Simulation summary

With r²SCAN+U, we obtain for Rb3Mn4F12 (#229) a heat of formation of -3.0 eV per atom.

Calculations on CuInF6 (#12) with r²SCAN+rVV10 yield a heat of formation of -2.2 eV per atom.

With r²SCAN+rVV10, we obtain for C19H16N2O2 (P-1) a heat of formation of -0.1 eV per atom.

With r2SCAN meta-GGA, we obtain for Zr3Co6Ga2 (#229) a heat of formation of -0.3 eV per atom.

Calculations on HfTaFe2 (#123) with r2SCAN meta-GGA yield a heat of formation of -0.1 eV per atom.

Calculations on Sc7Ga2Te2 (#44) with r2SCAN meta-GGA yield a heat of formation of -0.8 eV per atom.

Calculations on Gd2CrN2H2 (#139) with r2SCAN meta-GGA yield a heat of formation of -1.1 eV per atom.

Calculations on LaMg6Si2 (#123) with r2SCAN meta-GGA yield a heat of formation of -0.3 eV per atom.

With r2SCAN meta-GGA, we obtain for FeZr2S4 (#8) a heat of formation of -1.5 eV per atom.

Calculations on LiGd2IrO6 (#14) with r2SCAN meta-GGA yield a heat of formation of -2.5 eV per atom.

Calculations on KAlGe2O6 (#15) with r2SCAN meta-GGA yield a heat of formation of -2.2 eV per atom.

With r2SCAN meta-GGA, we obtain for Y3Rh9Zn3Si2 (P-62m) a heat of formation of -0.8 eV per atom.

With r²SCAN+rVV10, we obtain for Cs7Fe4Te8 (#9) a heat of formation of -0.9 eV per atom.

Calculations on CsCoF4 (I4/mcm) with r²SCAN+U yield a heat of formation of -2.5 eV per atom.

Calculations on Pt(NH3)2(NO2)2 (#12) with r²SCAN+rVV10 yield a heat of formation of -0.4 eV per atom.

With r2SCAN meta-GGA, we obtain for Ta4Fe7Ge6 (#229) a heat of formation of -0.1 eV per atom.

With r2SCAN meta-GGA, we obtain for Sr11Ru10O33 (P-1) a heat of formation of -2.0 eV per atom.

Calculations on Ba2InHfO6 (#225) with r2SCAN meta-GGA yield a heat of formation of -2.8 eV per atom.

Calculations on La3Ag3Au2 (#189) with r2SCAN meta-GGA yield a heat of formation of -0.5 eV per atom.

With r2SCAN meta-GGA, we obtain for Ca3In2Ga2 (#12) a heat of formation of -0.6 eV per atom.

With r2SCAN meta-GGA, we obtain for Ca8AgAu2 (#8) a heat of formation of -0.4 eV per atom.

Calculations on SrPt5Ge3 (Cmcm) with r2SCAN meta-GGA yield a heat of formation of -0.7 eV per atom.

With r²SCAN+U, we obtain for Na2UMoO6 (#14) a heat of formation of -2.5 eV per atom.

Calculations on SrInUBr6 (#163) with r²SCAN+U yield a heat of formation of -1.8 eV per atom.